Ba1 Ge1 O5 Ti1 (C2/c) | r2SCAN meta-GGA | electron effective mass: 1.60 electron masses
ilmenite-type zinc metasilicate (R-3) | HSE06 hybrid DFT | calculated least direct gap: 6.18 eV | calculated band gap with spin-orbit coupling: 5.96 eV